{"formula": "Pd3Bi3Sb", "sg": "R-3, rhombohedral", "case": "Pb_Bi, 1 out of 12", "xc": "DFT-PBEsol", "electronic density of states near the Fermi level (within about 0.4 eV) [states/eV per atom]": 0.467}
{"formula": "TaMoSiC3", "sg": "P3m1, trigonal", "case": "Ge_C (next to 3 Mo and 1 Ta), 1 out of 12", "xc": "r²SCAN+SOC", "remark": "doubtful: the average over energy may be far from the value at the Fermi level itself, and can even change the other way", "electronic density of states near the Fermi level (within about 0.4 eV) [states/eV per atom]": 0.307}